First-principles data

AgNiY$_{4}$ (space group F-43m, no. 216) by G0W0 from r²SCAN => hot-electron lifetime at 2 eV (G0W0) 3.73 fs, G0W0 electron inelastic mean free path at 2 eV 0.3 nm, G0W0 electron inelastic mean free path at 5 eV 0.1 nm, quasihole lifetime at 2 eV from one-shot GW 5.2 fs, hot-hole inelastic mean free path λ$_{h}$ at 2 eV from one-shot GW 0.3 nm
KP$_{3}$Zn$_{4}$ (0001) (space group R-3m, no. 166) by r²SCAN+rVV10 => γ$_{surf}$ 0.7 J/m2
AlC$_{3}$Nb$_{4}$ MAX phase by DFT (r2SCAN) => ΔH$_{f}$ -0.7 eV per atom
GeTe$_{3}$Zr (space group Pnma, no. 62) by r²SCAN+D4 => magnetic moment 0.0 μ_B/atom
Ca$_{3}$O$_{4}$Zn (space group P4/mmm, no. 123) by DD-r²SCANH with spin-orbit coupling => bandgap difference (lowest direct − fundamental, DD-r2SCANH) 0.30 eV
Dy$_{4}$S$_{4}$Te$_{3}$ (space group C2/m, no. 12) by hybrid DFT (HSE06) (remark: 4f levels left out) => calculated minimum vertical gap between the valence and conduction bands 2.10 eV
Cu2HgGeSe3S (space group Cm) by hybrid DFT (HSE06) => ΔH$_{f}$ -0.4 eV per atom
W3Se5S (space group C2/m), temperature: 300 by r²SCAN+rVV10 => largest principal value of the r2SCAN BTE lattice thermal conductivity tensor at 300 K 58.74 W/mK, Tr(κ$_{L}$)/3 of the isotopically pure material at 300 K (BTE, r2SCAN functional) 41.43 W/mK, τ$_{4ph}$⁻¹/τ$_{tot}$⁻¹ for heat-carrying modes (r2SCAN-BTE, T = 300 K) 1.9 %, thermal-conductivity-weighted median phonon mean free path at 300 K from r2SCAN BTE calculations 187.6 nm, κ$_{ph}$,a (300 K, r2SCAN BTE) 58.74 W/mK, κ$_{ph}$(300 K) parallel to b from the Peierls–Boltzmann equation at the r²SCAN level 56.82 W/mK
SbZr (space group Cmcm, no. 63) by r²SCAN, for the best-conducting or the mean polarisation (remark: above a zero of ε1 at 0.32 eV that is too damped to count) => lowest plasmon excitation energy (polarization-averaged or polarized along the best-conducting direction) 17.06 eV
Nb$_{4}$NiSi (211) (space group P4/mcc, no. 124), treated as non-magnetic by DFT (r2SCAN) => vacuum work function 4.2 eV
NaCl-type AsSn by DFT (r2SCAN) => shear modulus 43 GPa, tensile modulus 107 GPa
Sb3Te2 (space group P-3m1), gap: HSE06, wavelength: 193, period: 100, width: 30, height: 150 by Meep, on r²SCAN+rVV10 => 193 nm extinction ratio as a wire-grid polarizer 10.6 dB, transmission of the wire grid at 193 nm 23 %
Al$_{2}$Cu$_{2}$S$_{3}$Se (space group C2, no. 5) by Boltzmann equation in the hybrid HSE06 => relative weight of the Wigner coherence term in κ$_{lat}$ at 300 K (BTE with the HSE06 hybrid functional) 2.10 %, κ$_{L}$,max/κ$_{L}$,min at 300 K (HSE06, BTE) 1.11, lattice thermal conductivity along the least conductive direction at 300 K (BTE, HSE06) 5.24 W/mK, average phonon linewidth-to-frequency ratio at 300 K from the Boltzmann transport equation with HSE06 2.61 %, average lattice thermal conductivity at 300 K (HSE06) 5.55 W/mK
Ga$_{4}$GeSb$_{2}$Te (space group I-42m, no. 121) by G0W0 with spin-orbit coupling => calculated band gap E$_{g}$ 0.6 eV
HfO$_{5}$Sc$_{2}$ (space group Cmc2$_{1}$, no. 36) by hybrid DFT (HSE06) => calculated band gap E$_{g}$ 6.5 eV
ScSe$_{3}$Y (space group Pnma, no. 62) by DFT (r2SCAN) => compression modulus 67 GPa
Li$_{2}$Mg$_{2}$Sr (10-14) (space group R-3m, no. 166) by DFT (r2SCAN) => γ$_{surf}$ 0.5 J/m2
Ga$_{8}$Sr$_{3}$ (space group Immm, no. 71) by DFT (r2SCAN) => theoretical density 5.31 g/cm3, energy relative to competing phases 3 meV per atom, atomization energy per atom 3.10 eV per atom, DOS at the Fermi level 0.30 per eV per atom
Cu$_{2}$GeMgTe$_{4}$ (space group I-42m, no. 121), temperature: 600, carriers: electrons, doping: 19 by DFT (r2SCAN) => high-frequency dielectric constant used as input to AMSET 12.4
Au$_{2}$HgMg$_{3}$ (space group P4/mmm, no. 123) by DFT (r2SCAN) => theoretical density 10.00 g/cm3, energy relative to competing phases -2 meV per atom, atomization energy per atom 2.56 eV per atom, DOS at the Fermi level 0.26 per eV per atom
La2Pd2Al (space group C2/c), (201) surface by DFT (r2SCAN) => γ$_{surf}$ 1.0 J/m2
Co$_{2}$Si$_{7}$U$_{3}$ (space group Cmmm, no. 65) by DFT (r2SCAN) => theoretical density 8.69 g/cm3, energy relative to competing phases -2 meV per atom, atomization energy per atom 5.38 eV per atom, DOS at the Fermi level 0.52 per eV per atom
Na2ZnO2 (space group P21/c) by hybrid DFT (HSE06) => magnetic moment 0.0 μ_B/atom
Sb$_{5}$Se$_{8}$ (space group F-43m, no. 216) by r²SCAN+rVV10 => theoretical density 5.10 g/cm3, energy relative to competing phases 93 meV per atom, atomization energy per atom 2.92 eV per atom, DOS at the Fermi level 0.43 per eV per atom